First-principles data

the monatomic O adsorbate on a slab of Ru(0001) with H filling every fcc hollow (surface concentration 0.99E14 cm-2) was studied in r2SCAN+rVV10 (remark: at best metastable, as a reacted form is lower in r2SCAN+rVV10; a bond of the surface opens), where its shortest bond from adsorbate O to surface Ru equals 1.98 Å.